First-principles data

HfSn3S4Se4, 2D sheet; HSE06@PBE; computed energy gap: 0.99 eV